DFT results

SSe$_{3}$Zn$_{4}$ in R3m
functional: r²SCAN
shear modulus μ: 31 GPa
elastic modulus: 81 GPa

Cs$_{2}$Se$_{3}$ in Cmc2$_{1}$
functional: r2SCAN+rVV10
shear modulus μ: 8 GPa
elastic modulus: 19 GPa

AlO$_{4}$W in C2/m
functional: r2SCAN+U
shear modulus μ: 153 GPa
elastic modulus: 385 GPa

Na$_{2}$O$_{4}$U in Pbca
functional: r²SCAN
shear modulus μ: 32 GPa
elastic modulus: 82 GPa

B$_{2}$CrTa$_{2}$ in P4/mbm
functional: GGA-PBEsol
shear modulus μ: 222 GPa
elastic modulus: 533 GPa

Ba$_{4}$MgN$_{6}$Si$_{2}$ in Fddd
functional: r²SCAN
shear modulus μ: 31 GPa
elastic modulus: 83 GPa

O$_{4}$SiV$_{2}$ in Fd$\bar{3}$m
functional: r2SCAN+U
shear modulus μ: 109 GPa
elastic modulus: 277 GPa

Si$_{7}$Ti$_{4}$Zn in I$\bar{4}$m2
functional: r²SCAN
shear modulus μ: 108 GPa
elastic modulus: 255 GPa

Li$_{2}$SO$_{4}$·H$_{2}$O in P2$_{1}$
functional: r²SCAN
shear modulus μ: 20 GPa
elastic modulus: 49 GPa

C$_{5}$Ta$_{2}$Zr$_{3}$ in R$\bar{3}$m
functional: r²SCAN
shear modulus μ: 203 GPa
elastic modulus: 489 GPa

wurtzite-derived Mg2SbN3 in Cmc21
functional: r²SCAN
shear modulus μ: 65 GPa
elastic modulus: 165 GPa

AsTeZr in Immm
functional: r2SCAN+D4
shear modulus μ: 47 GPa
elastic modulus: 115 GPa

B$_{4}$Mo$_{2}$Ti$_{3}$W in Amm2
functional: r²SCAN
shear modulus μ: 189 GPa
elastic modulus: 455 GPa

AlBrS$_{4}$Sb$_{2}$ in C2/m
functional: r2SCAN+rVV10
shear modulus μ: 22 GPa
elastic modulus: 55 GPa

GeNi$_{2}$Sr in P6$_{3}$/mmc
functional: r²SCAN
shear modulus μ: 36 GPa
elastic modulus: 94 GPa

Ca$_{3}$Ge$_{6}$Pd$_{20}$ in Fm$\bar{3}$m
functional: r²SCAN
shear modulus μ: 35 GPa
elastic modulus: 97 GPa